Calculated properties

[revTPSS] Ta2Nb3W (space group Cm) (remark: doubtful: it includes the strain energy of another functional's geometry): energy of mixing from Ta5W and Nb5W in the C2/m structure = 6.981 meV/atom